- calcium hexafluorosilicate [Fm3̄m]: DFT (PBEsol) conduction-band effective mass 0.62 m0
- Al5NP3As [Imm2]: hybrid DFT (HSE06) conduction-band effective mass 0.33 m0
- GaAl₄As₄Bi [I4̄m2]: DFT (r2SCAN) conduction-band effective mass 0.12 m0
- Rb2Cs2OBr2 [I4/mmm]: DFT (PBEsol) conduction-band effective mass 0.39 m0
- CsCdBiCl₆ [P312]: DFT (PBEsol) conduction-band effective mass 1.13 m0
- Sr₂BaPbTe₄ [P2/m]: DFT (PBEsol) conduction-band effective mass 0.38 m0
- Lu₂Si₂Se₇ [C2/m]: WC conduction-band effective mass 0.28 m0
- ordered BiOCl₀.₅I₀.₅ [P4mm]: WC conduction-band effective mass 0.37 m0
- Li₂MgSnSe₄ [P2/m]: HLE16 conduction-band effective mass 0.50 m0
- CdHgZn₅Te₇ [R3m]: DFT (PBEsol) conduction-band effective mass 0.05 m0
- B₇NAs₆ [I4̄m2]: DFT (r2SCAN) conduction-band effective mass 0.32 m0
- Mg₆SeTe₅ [R3]: r2SCAN+D3(BJ) conduction-band effective mass 0.21 m0